First-principles data

r2SCAN run on SrZn2Ge2 (space group I4/mmm) finished: formation energy = -0.34 eV/atom
r2SCAN run on Sb4O5Br2 (space group P21/c) finished: formation energy = -1.27 eV/atom
r²SCAN+rVV10 run on pyrargyrite (silver thioantimonite) finished: formation energy = -0.20 eV/atom [measured: formation enthalpy -141 kJ/mol (298 K, EMF)]
r2SCAN run on NaGe3P3 (space group Pmc21) finished: formation energy = -0.22 eV/atom
r²SCAN+rVV10 run on titanyl sulfate (space group Cc) finished: formation energy = -2.25 eV/atom [measured: TiO(SO4) (phase not stated): formation enthalpy -1637 kJ/mol (298 K)]
r2SCAN run on LuNiSn4 (space group Cmmm) finished: formation energy = -0.27 eV/atom
r2SCAN run on SrS4O13 (space group P1) finished: formation energy = -1.57 eV/atom
r²SCAN+rVV10 run on PdNb2S6 (space group C2/m) finished: formation energy = -0.97 eV/atom